{"compound": "GaIr3La2", "space_group": "R-3m, #166", "method": "PET-OMat-S (machine-learned potential)", "formation energy [eV per atom]": -0.8}